{"compound": "CrZrTi2S6", "space_group": "R3", "method": "r²SCAN", "net magnetic moment [μB per atom]": 0.37}
{"compound": "LaMgSb2", "space_group": "P4/nmm", "method": "r²SCAN+rVV10", "net magnetic moment [μB per atom]": 0.10}
{"compound": "Na2EuMgSb2", "space_group": "Pmc21", "method": "r²SCAN+rVV10", "net magnetic moment [μB per atom]": 1.17}
{"compound": "ScTiAs", "space_group": "I4/mmm", "method": "r²SCAN", "net magnetic moment [μB per atom]": 0.00}
{"compound": "Ni5Cu7", "space_group": "C2/m", "method": "r²SCAN", "net magnetic moment [μB per atom]": 0.00}
{"compound": "Ca4GaAl", "space_group": "F-43m", "method": "r²SCAN", "net magnetic moment [μB per atom]": 0.16}
{"compound": "Y8PdCu2", "space_group": "C2/m", "method": "r²SCAN", "net magnetic moment [μB per atom]": 0.08}
{"compound": "HfTiMn2Ir2Al2", "space_group": "P-4m2", "method": "r²SCAN", "net magnetic moment [μB per atom]": 0.00}
{"compound": "BaPu2F8", "space_group": "P-1", "method": "r²SCAN", "net magnetic moment [μB per atom]": 0.00}
{"compound": "La2ZnGa3", "space_group": "Fmmm", "method": "r²SCAN", "net magnetic moment [μB per atom]": 0.06}
{"compound": "ZrMn2Ga4", "space_group": "I4/mmm", "method": "r²SCAN", "net magnetic moment [μB per atom]": 0.00}
{"compound": "K2PbMnI6", "space_group": "R-3", "method": "r²SCAN+U+rVV10", "net magnetic moment [μB per atom]": 0.00}
{"compound": "Y4Mg5Zr", "space_group": "P4/mmm", "method": "r²SCAN", "net magnetic moment [μB per atom]": 0.06}
{"compound": "KMnInI4", "space_group": "P21/m", "method": "r²SCAN+U+rVV10", "net magnetic moment [μB per atom]": 0.00}
{"compound": "CuMgV2O7", "space_group": "P2/c", "method": "r²SCAN+U", "net magnetic moment [μB per atom]": 0.00}
{"compound": "Co2ZnGe", "space_group": "P4/mmm", "method": "r²SCAN", "net magnetic moment [μB per atom]": 0.00}
{"compound": "CoCrS3", "space_group": "P21/m", "method": "r²SCAN", "net magnetic moment [μB per atom]": 0.60}
{"compound": "SrMg2MnN4", "space_group": "Pmn21", "method": "r²SCAN", "net magnetic moment [μB per atom]": 0.12}
{"compound": "RbSrPuCl6", "space_group": "P-31c", "method": "r²SCAN+rVV10", "net magnetic moment [μB per atom]": 0.56}
{"compound": "Cr2NiRh", "space_group": "P4/mmm", "method": "r²SCAN", "net magnetic moment [μB per atom]": 0.00}
{"compound": "Ba5La", "space_group": "Cm", "method": "r²SCAN", "net magnetic moment [μB per atom]": 0.14}
{"compound": "FeP2O7", "space_group": "Cc", "method": "r²SCAN+U", "net magnetic moment [μB per atom]": 0.00}
{"compound": "LiPuHfS4", "space_group": "Imma", "method": "r²SCAN", "net magnetic moment [μB per atom]": 0.71}
{"compound": "Y2NiF8", "space_group": "C2/m", "method": "r²SCAN+U", "net magnetic moment [μB per atom]": 0.00}
{"compound": "Ce6CoBr10", "space_group": "P-1", "method": "r²SCAN+rVV10", "net magnetic moment [μB per atom]": 0.41}
{"compound": "KCo2RhCl8", "space_group": "R-3", "method": "r²SCAN+U+rVV10", "net magnetic moment [μB per atom]": 0.50}
{"compound": "TiVMnFe", "space_group": "F-43m", "method": "r²SCAN", "net magnetic moment [μB per atom]": 0.27}
{"compound": "V5Ru4Rh", "space_group": "P4/mmm", "method": "r²SCAN", "net magnetic moment [μB per atom]": 0.52}
{"compound": "Hf2TaMn3", "space_group": "P63/mmc", "method": "r²SCAN", "net magnetic moment [μB per atom]": 0.00}
{"compound": "TiV3Mn4", "space_group": "Pmmm", "method": "r²SCAN", "net magnetic moment [μB per atom]": 0.18}
{"compound": "Sc6GaAl", "space_group": "Pm-3", "method": "r²SCAN", "net magnetic moment [μB per atom]": 0.00}
{"compound": "Zr3Fe7Co2", "space_group": "R-3m", "method": "r²SCAN", "net magnetic moment [μB per atom]": 1.42}